Simulation summary

a BaAg3Sb2(110) slab in C2/m (13.2 Å thick) was studied in DFT-HSE06, where its E_vac − EF equals 3.51 eV. A thin film exposing the (010) face of CaMg2Cu2 (approximately 9 Å thick, indexed in the unit cell of the ordered structure) was studied in DFT-PBEsol (remark: doubtful), where its DOS within ~0.2 eV of EF equals 0.545 states/eV per atom. Within DFT-PBEsol, the (010) surface of Ru3Co2Ni2 in Cm (6.4 Å film) is found to have a mean distance to the closest neighbouring atom of 2.426 Å, a vertical distance between the film's topmost and bottommost nuclei of 5.002 Å and a shortest interatomic distance d_min of 2.381 Å. Within DFT-r2SCAN, a TiNbSb(100) slab in I4mm (8.8 Å thick) is found to have an E_vac − EF of 3.73 eV. ZrBr2I2 in C2/c was studied in HSE06+D3, where its lattice constant a equals 13.56 Å, its unit-cell parameter b equals 8.170 Å, its lattice constant c equals 7.087 Å, its density equals 4.271 g cm⁻³, its mean distance to the closest neighbouring atom equals 2.635 Å and its interaxial angle β in the conventional cell equals 91.09 degrees. In2AlF6 in C2/m was studied in DFT-r2SCAN, where its V/N equals 13.8 A^3/atom. The (10-10) surface of MnSn in P6/mmm (16.9 Å film) was studied in DFT-PBEsol, where its E_vac − EF equals 4.15 eV. The (100) surface of IrPdGe2 in Pmn21 (10.9 Å film) was studied in r2SCAN+SOC, where its calculated bandgap equals 0.00 eV. MgCdSSe in Pmn21 was studied in PET-OMAD-S+D3(BJ) (machine-learned potential), where its V/N equals 24.5 A^3/atom. Pd7Cu4Ga in P-3m1 was studied in DFT-PBEsol, where its DOS within ~0.4 eV of EF equals 0.652 states/eV per atom, its second-order elastic constant C11 equals 287.3 GPa, its second-order elastic constant C12 equals 158.1 GPa, its second-order elastic constant C13 equals 109.2 GPa, its second-order elastic constant C33 equals 337.2 GPa and its second-order elastic constant C44 equals 31.74 GPa. Within DD-r2SCANH, Pb substituting for Sn in CaSnP2O8 in C2/m (1 in 4) is found to have a calculated max. energy gap near EF of 6.132 eV and a calculated energy gap between occupied and unoccupied states of 6.132 eV. Within HISS, the (001) surface of Ta11Ru in Immm (20.6 Å film) is found to have a calculated bandgap of 0.00 eV.